When NiIrGaAl in P4mm is calculated with r²SCAN, the colour parameter L* is 71, the a* value is 4, the CIELAB b* (+ yellow, − blue) is 7 and the metric chroma C*_ab is 8.
We ran r²SCAN on KRu2P2 in I4/mmm and found that its colour parameter L* is 64, its a* value is -1, its CIELAB b* (+ yellow, − blue) is -7 and its metric chroma C*_ab is 7.
When Zr3CoZn in C2/m is calculated with r²SCAN, the colour parameter L* is 81, the a* value is 1, the CIELAB b* (+ yellow, − blue) is 7 and the metric chroma C*_ab is 7.
When La2Pt4BiSb3 in P-4m2 is calculated with r²SCAN, the colour parameter L* is 76, the a* value is -1, the CIELAB b* (+ yellow, − blue) is 4 and the metric chroma C*_ab is 4.
When Sr2Ag4Sb3As in P-4m2 is calculated with r2SCAN+rVV10, the colour parameter L* is 66, the a* value is -3, the CIELAB b* (+ yellow, − blue) is -5 and the metric chroma C*_ab is 6.
When Magnéli phase V5O9 in P-1 is calculated with r2SCAN+U, the colour parameter L* is 46, the a* value is 10, the CIELAB b* (+ yellow, − blue) is -2 and the metric chroma C*_ab is 11.
When BaZnGe in P6_3/mmc is calculated with r²SCAN, the colour parameter L* is 69, the a* value is 7, the CIELAB b* (+ yellow, − blue) is 6 and the metric chroma C*_ab is 9.
When MgGa3Sn in Pmmn is calculated with r²SCAN, the colour parameter L* is 92, the a* value is -1, the CIELAB b* (+ yellow, − blue) is -1 and the metric chroma C*_ab is 2.
When Ca2Ag3 in Cmce is calculated with r²SCAN, the colour parameter L* is 90, the a* value is -1, the CIELAB b* (+ yellow, − blue) is 4 and the metric chroma C*_ab is 4.
When Y2ZrNbN4 in P2/m is calculated with r²SCAN, the colour parameter L* is 80, the a* value is 1, the CIELAB b* (+ yellow, − blue) is 43 and the metric chroma C*_ab is 43.
We ran r²SCAN on CaZn2Ga3 in Immm and found that its colour parameter L* is 88, its a* value is -1, its CIELAB b* (+ yellow, − blue) is 3 and its metric chroma C*_ab is 3.
We ran r²SCAN on La3Mg3Ir2Pt in P-62m and found that its colour parameter L* is 78, its a* value is -1, its CIELAB b* (+ yellow, − blue) is 1 and its metric chroma C*_ab is 1.
When Sc5Ga5Al2 in C2/m is calculated with r²SCAN, the colour parameter L* is 77, the a* value is 1, the CIELAB b* (+ yellow, − blue) is 2 and the metric chroma C*_ab is 2.
When NiCu in Cmmm is calculated with r²SCAN, the colour parameter L* is 84, the a* value is 0.00, the CIELAB b* (+ yellow, − blue) is 5 and the metric chroma C*_ab is 5.
We ran r²SCAN on Sc6CN2 in C2/m and found that its colour parameter L* is 65, its a* value is 9, its CIELAB b* (+ yellow, − blue) is 14 and its metric chroma C*_ab is 16.
We ran r²SCAN on AgIn4Sn in Fddd and found that its colour parameter L* is 94, its a* value is 0.00, its CIELAB b* (+ yellow, − blue) is 0.00 and its metric chroma C*_ab is 0.00.